Computed values

r²SCAN run on BaMg6Sn2 (P4/mmm) finished: width of hyperbolic range = 0.00 eV, mean interband ε2 from 800 to 2500 nm = 35
r²SCAN run on BaNi₂SbAs (No. 129) finished: width of hyperbolic range = 0.00 eV, mean interband ε2 from 800 to 2500 nm = 24
r²SCAN run on Y₅Cu₄In (No. 123) finished: width of hyperbolic range = 0.00 eV, mean interband ε2 from 800 to 2500 nm = 27
r²SCAN run on Y₂Ga₃Ge₂ (No. 12) finished: width of hyperbolic range = 0.00 eV, mean interband ε2 from 800 to 2500 nm = 43
r²SCAN run on Ca₂Au₃ZnGa₄ (No. 115) finished: width of hyperbolic range = 0.00 eV, mean interband ε2 from 800 to 2500 nm = 28
r²SCAN run on LaGaAl₂ (No. 63) finished: width of hyperbolic range = 0.00 eV, mean interband ε2 from 800 to 2500 nm = 37
r2SCAN+rVV10 run on tin arsenide (SnAs) (No. 107) finished: width of hyperbolic range = 0.71 eV, mean interband ε2 from 800 to 2500 nm = 1.7
r²SCAN run on Mn2Fe3Zn (P4/mmm) finished: width of hyperbolic range = 0.00 eV, mean interband ε2 from 800 to 2500 nm = 51
r²SCAN run on La₅Pt₂As (No. 140) finished: width of hyperbolic range = 0.00 eV, mean interband ε2 from 800 to 2500 nm = 45
r²SCAN run on BaMg9Ga2 (I41/amd) finished: width of hyperbolic range = 0.00 eV, mean interband ε2 from 800 to 2500 nm = 64
r²SCAN run on Ba₂PdGa₅ (No. 63) finished: width of hyperbolic range = 0.00 eV, mean interband ε2 from 800 to 2500 nm = 43
r2SCAN+U run on Mn₂ScO₆ (No. 162) finished: width of hyperbolic range = 0.00 eV, mean interband ε2 from 800 to 2500 nm = 6.5